| Crystal | Symmetry | Theory | Result |
|---|---|---|---|
| V3FeRu2 | P4/mmm | DFT-r2SCAN | average V Bader charge 1.00 e; average Fe Bader charge -0.65 e; average Ru Bader charge -1.17 e |
| Sr3Ga2Al | P21/c | DFT-r2SCAN | mean atoms-in-molecules (AIM) basin volume for Sr 23.5 Å^3; mean atoms-in-molecules (AIM) basin volume for Ga 40.2 Å^3; mean atoms-in-molecules (AIM) basin volume for Al 31.1 Å^3 |